Simulation summary

MoPt2Se4Te2 (P-3m1)
functional: DFT-HSE06
theoretical band gap Eg: 0.00 eV

Ti2NiAu (P4mm), +1.2% biaxial strain in the (100) plane
functional: DFT (LDA)
theoretical band gap Eg: 0.00 eV

RbAuSeS2 (C2/c)
functional: DFT-HSE06
theoretical band gap Eg: 2.47 eV

B3As2Sb (Imm2), +3% uniaxial strain along [010]
functional: DFT-PBEsol
theoretical band gap Eg: 0.48 eV